HSE06 (partly with r2SCAN force constants) + T-matrix and Boltzmann transport run on MgO, Co_Mg defect, q = +1, defect density 1×10²⁰ cm⁻³, without phonon-carrier scattering (remark: the same calculation in r2SCAN missed its lab check on dopants that give free carriers; the defect's scattering is probably a little low) finished: phonon thermal conductivity degradation (T = 300 K) = 13 %, 1/κ_defective − 1/κ_pristine at 300 K = 2.7 m K/kW
HSE06 (partly with r2SCAN force constants) + T-matrix and Boltzmann transport run on GaAs, P_i defect, q = +1, defect density 1×10²⁰ cm⁻³, without phonon-carrier scattering (remark: the same calculation in r2SCAN missed its lab check on dopants that give free carriers; the defect's scattering is probably a little low; from a small supercell, whose images affect the defect strongly) finished: phonon thermal conductivity degradation (T = 300 K) = 61 %, 1/κ_defective − 1/κ_pristine at 300 K = 34 m K/kW
PBEsol (partly with r2SCAN force constants) + T-matrix and Boltzmann transport run on 4H-SiC, Ni_Si defect, 4H, Si(h) site, charge state -1, 3 unpaired electrons, free-carrier scattering neglected, defect concentration 1×10²⁰ cm⁻³, directionally averaged (remark: the same calculation in r2SCAN missed its lab check on dopants that give free carriers; the defect's scattering is probably a little low; leaves out scattering by the defect's spin or reorientation; from a small supercell, whose images affect the defect strongly) finished: phonon thermal conductivity degradation (T = 300 K) = 52 %, 1/κ_defective − 1/κ_pristine at 300 K = 2.5 m K/kW
HSE06 (partly with r2SCAN force constants) + T-matrix and Boltzmann transport run on zinc-blende GeSi, W_Ge defect, ordered structure, neutral charge state, 2 unpaired electrons, defect concentration 1×10²⁰ cm⁻³ (remark: the same calculation in r2SCAN missed its lab check; leaves out scattering by the defect's spin or reorientation; from a small supercell, whose images affect the defect strongly; the real, disordered material conducts heat much less well) finished: phonon thermal conductivity degradation (T = 300 K) = 68 %, 1/κ_defective − 1/κ_pristine at 300 K = 16 m K/kW
r2SCAN + T-matrix and Boltzmann transport run on cassiterite (SnO2), Mo_Sn defect, defect charge +2, conc. 1E20 cm-3, w/o free-carrier scattering, directional avg. (remark: this method missed its lab check on dopants that give free carriers; the defect's scattering is probably a little low; the change in the bonds probably reaches beyond the atoms calculated) finished: phonon thermal conductivity degradation (T = 300 K) = 28 %, 1/κ_defective − 1/κ_pristine at 300 K = 8.2 m K/kW
HSE06 (partly with r2SCAN force constants) + T-matrix and Boltzmann transport run on monoclinic HfO2, W_Hf defect, defect charge +2, conc. 1E20 cm-3, w/o free-carrier scattering, directional avg. (remark: the same calculation in r2SCAN missed its lab check on dopants that give free carriers; the defect's scattering is probably a little low; the change in the bonds probably reaches beyond the atoms calculated; the host's anharmonic force constants fit less well than usual) finished: phonon thermal conductivity degradation (T = 300 K) = 8.3 %, 1/κ_defective − 1/κ_pristine at 300 K = 6.9 m K/kW
HSE06 (partly with r2SCAN force constants) + T-matrix and Boltzmann transport run on β-Ga2O3, N_O defect, O_3c site (two Ga_tet neighbors), charge 0, 1 unpaired spin, 1E20 defects/cc, directional avg. (remark: the same calculation in r2SCAN missed its lab check; leaves out scattering by the defect's spin or reorientation; probably a little high, from the phonon mesh) finished: phonon thermal conductivity degradation (T = 300 K) = 1.6 %, 1/κ_defective − 1/κ_pristine at 300 K = 1.0 m K/kW
PBEsol (partly with r2SCAN force constants) + T-matrix and Boltzmann transport run on alpha-BeO, As_O defect, defect charge -1, conc. 1E20 cm-3, w/o free-carrier scattering, directional avg. (remark: the same calculation in r2SCAN missed its lab check on dopants that give free carriers; the defect's scattering is probably a little low; the change in the bonds probably reaches beyond the atoms calculated) finished: phonon thermal conductivity degradation (T = 300 K) = 62 %, 1/κ_defective − 1/κ_pristine at 300 K = 4.4 m K/kW
PBEsol (partly with r2SCAN force constants) + T-matrix and Boltzmann transport run on Si, S_Si defect, q = +2, defect density 1×10²⁰ cm⁻³, without phonon-carrier scattering (remark: the same calculation in r2SCAN missed its lab check on dopants that give free carriers; from a small supercell, whose images affect the defect strongly) finished: phonon thermal conductivity degradation (T = 300 K) = 19 %, 1/κ_defective − 1/κ_pristine at 300 K = 1.8 m K/kW
r2SCAN + T-matrix and Boltzmann transport run on ZnInGaO4 [R3m], Sb_Zn defect, ordered host, defect charge +3, defect density 1E20/cm³, carrier scattering of phonons omitted, direction-averaged (remark: this method missed its lab check on dopants that give free carriers; the defect's scattering is probably a little low; the real, disordered material conducts heat much less well; probably a little high, from the phonon mesh) finished: phonon thermal conductivity degradation (T = 300 K) = 27 %, 1/κ_defective − 1/κ_pristine at 300 K = 15 m K/kW
r2SCAN + T-matrix and Boltzmann transport run on C [Fd-3m], Mo on C's site, charge -1, 1 unpaired electron, no free-carrier scattering, 1e20 defects/cm³ (remark: this method missed its lab check on dopants that give free carriers; leaves out scattering by the defect's spin or reorientation; rough, as its electronic state depends on the k-points; the force constants are rough) finished: phonon thermal conductivity degradation (T = 300 K) = 80 %, 1/κ_defective − 1/κ_pristine at 300 K = 1.8 m K/kW
HSE06 (partly with r2SCAN force constants) + T-matrix and Boltzmann transport run on bixbyite In2O3 [Ia-3], Zn on In's site, C2-symmetric In site, charge -1, no free-carrier scattering, 1e20 defects/cm³ (remark: the same calculation in r2SCAN missed its lab check on dopants that give free carriers; the defect's scattering is probably a little low) finished: phonon thermal conductivity degradation (T = 300 K) = 3.7 %, 1/κ_defective − 1/κ_pristine at 300 K = 3.0 m K/kW
HSE06 (partly with r2SCAN force constants) + T-matrix and Boltzmann transport run on β-Si3N4, N vacancy, isotropic average, 1×10²⁰ cm⁻³ defects in charge state +1 on 6h N sites, electron-phonon scattering excluded (remark: the same calculation in r2SCAN missed its lab check on dopants that give free carriers; the defect's scattering is probably a little low; this method makes the pure crystal's conductivity far too high; a defect's relative effect may be much too large; a lower structure may have been missed; this charge state may not be the stable one) finished: phonon thermal conductivity degradation (T = 300 K) = 59 %
r2SCAN + T-matrix and Boltzmann transport run on α-Al2O3 [R-3c], Ga on Al's site, neutral, 1e20 defects/cm³, averaged over directions (remark: this method missed its lab check) finished: phonon thermal conductivity degradation (T = 300 K) = 14 %, 1/κ_defective − 1/κ_pristine at 300 K = 4.3 m K/kW
PBEsol (partly with r2SCAN force constants) + T-matrix and Boltzmann transport run on cubic BAs [F-43m], interstitial Ta, charge +1, no free-carrier scattering, 1e20 defects/cm³ (remark: the same calculation in r2SCAN missed its lab check on dopants that give free carriers; from a small supercell, whose images affect the defect strongly) finished: phonon thermal conductivity degradation (T = 300 K) = 95 %, 1/κ_defective − 1/κ_pristine at 300 K = 14 m K/kW
r2SCAN + T-matrix and Boltzmann transport run on BN [F-43m], Sn_B defect, q = +1, defect density 1×10²⁰ cm⁻³, without phonon-carrier scattering (remark: this method missed its lab check on dopants that give free carriers; the defect's scattering is probably a little low) finished: phonon thermal conductivity degradation (T = 300 K) = 63 %, 1/κ_defective − 1/κ_pristine at 300 K = 2.1 m K/kW